{"formula": "ZrSiO4", "sg": "I4_1/amd, tetragonal", "case": "(F(O) + F(O)) complex, charge +1, spin 1/2, about C2 symmetry, nucleus: O with 1 Si at 1.64 Å and 2 Zr at 2.14 to 2.33 Å, 2.33 Å from the atom with the most spin, mean of 2 alike", "xc": "hybrid DFT (HSE06)", "remark": "this charge is never the stable one", "oxygen-17 hyperfine interaction tensor eigenvalue closest to zero [MHz]": -1.11, "¹⁷O HFC principal value A_ii (second largest in magnitude) [MHz]": 1.86, "oxygen-17 hyperfine interaction tensor eigenvalue farthest from zero [MHz]": 2.05, "core correction A_1c to the ¹⁷O Fermi-contact hyperfine coupling [MHz]": 0.17}
{"formula": "cubic Y2O3", "case": "(V(O) + Zr(Y)) complex, charge 0, spin 1/2, on the Y site with 6 O at a mean 2.28 Å, about C1 symmetry, nucleus: O with 4 Y at 2.23 to 2.30 Å, 4.28 Å from the atom with the most spin", "xc": "hybrid DFT (HSE06)", "oxygen-17 hyperfine interaction tensor eigenvalue closest to zero [MHz]": -5.20, "¹⁷O HFC principal value A_ii (second largest in magnitude) [MHz]": -5.35, "oxygen-17 hyperfine interaction tensor eigenvalue farthest from zero [MHz]": -12.9, "core correction A_1c to the ¹⁷O Fermi-contact hyperfine coupling [MHz]": 1.72}
{"formula": "alpha-Al2O3", "sg": "R-3c", "case": "Ir on Al's site, charge -1, spin 1/2, about C1 symmetry, nucleus: O with 3 Al at 1.78 to 1.93 Å and 1 Ir at 2.27 Å, 2.27 Å from the atom with the most spin", "xc": "hybrid DFT (HSE06)", "oxygen-17 hyperfine interaction tensor eigenvalue closest to zero [MHz]": -89.9, "¹⁷O HFC principal value A_ii (second largest in magnitude) [MHz]": -90.1, "oxygen-17 hyperfine interaction tensor eigenvalue farthest from zero [MHz]": -150, "core correction A_1c to the ¹⁷O Fermi-contact hyperfine coupling [MHz]": 15.2}
{"formula": "m-ZrO2", "case": "point defect Ni(Zr), charge 0, spin 1, about C1 symmetry, nucleus: O with 3 Zr at 2.05 to 2.20 Å, 4.08 Å from the atom with the most spin", "xc": "hybrid DFT (HSE06)", "remark": "a lower, rearranged state exists", "oxygen-17 hyperfine interaction tensor eigenvalue closest to zero [MHz]": -0.83, "¹⁷O HFC principal value A_ii (second largest in magnitude) [MHz]": -1.02, "oxygen-17 hyperfine interaction tensor eigenvalue farthest from zero [MHz]": -11.9, "core correction A_1c to the ¹⁷O Fermi-contact hyperfine coupling [MHz]": 2.96}
{"formula": "monoclinic HfO2", "sg": "P21/c", "case": "C on O's site next to Mg on Hf's site, charge -1, spin 1/2, on the O site with 3 Hf at a mean 2.08 Å, about C1 symmetry, nucleus: O with 4 Hf at 2.11 to 2.28 Å, 2.54 Å from the atom with the most spin", "xc": "hybrid DFT (HSE06)", "remark": "this charge is never the stable one", "oxygen-17 hyperfine interaction tensor eigenvalue closest to zero [MHz]": -11.6, "¹⁷O HFC principal value A_ii (second largest in magnitude) [MHz]": -11.7, "oxygen-17 hyperfine interaction tensor eigenvalue farthest from zero [MHz]": -25.2, "core correction A_1c to the ¹⁷O Fermi-contact hyperfine coupling [MHz]": 3.14}